Simulation summary

* triclinic Y₅Co₂O₁₂ in P1, triclinic, (010) face, terminated by 2 Y over 4 O, from the bulk band edges: r²SCAN+U valence band maximum below the vacuum level 4.0 eV
* orthorhombic Y₃SbO₇ in Cmcm, orthorhombic, (001) face, terminated by Y₂O₃ over 2 O, from the bulk band edges: HSE06 hybrid DFT electron affinity (EA) 0.6 eV
* orthorhombic Rb₇Au₅O₂ in Immm, orthorhombic, (001) face, terminated by Au over 2 Rb: r2SCAN meta-GGA Δz of surface Au (positive away from the slab center) -0.22 Å
* CrIr3 in Pm-3m, (110) surface, ending in 2 Ir over CrIr: r2SCAN meta-GGA electron work function 4.7 eV
* LaFe2Si2 in I4/mmm, (101) surface, ending in half a plane of La over Fe: r2SCAN meta-GGA site-projected magnetic moment of the outermost Fe atoms 2.56 μB
* Ni₃Pt₀.₇₅Al₀.₂₅ in Pm3̄m, cubic, substitutionally disordered alloy: r2SCAN meta-GGA average Ni–Pt nearest-neighbor distance 2.56 Å, average Ni–Al nearest-neighbor distance 2.52 Å
* CuIn2PS2 in I-4m2, N on S's site: DD-RSH-CAM (remark: further charges may be stable) acceptor ionization energy (0/1-) 1.30 eV, (0/1-) level's depth below the conduction band minimum 0.06 eV
* Ge3O4 in P42/mbc, (100) surface, ending in Ge (out of GeO2) over 2 O (out of GeO2) and Ge, from the bulk band edges: HSE06 hybrid DFT electron affinity (EA) 2.1 eV
* InS in Pnnm, S vacancy: r²SCAN with HSE06 band edges unpaired electron count at charge +2 0.00, unpaired electron count at charge 0 0.00, unpaired electron count at charge -1 1, unpaired electron count at charge -2 0.00
* monoclinic YCrI₆ in C2, monoclinic: r²SCAN+U+rVV10 magnitude of the spin contribution to the chromium magnetic moment in the presence of SOC 3.22 μB, total spin magnetization with SOC 3.02 μB per formula unit
* HfZrO4 in I41md, (110) surface, ending in 2 O over HfZr: r2SCAN meta-GGA scalar surface stress ½ Tr f (positive if tensile) 0.7 N/m
* triclinic Gd₂Cu(SO₄)₂(TeO₃)₂ in P1̄, triclinic, (010) face, terminated by O over O and GdSO₂Te, from the bulk band edges: HSE06 hybrid DFT valence band maximum below the vacuum level 8.3 eV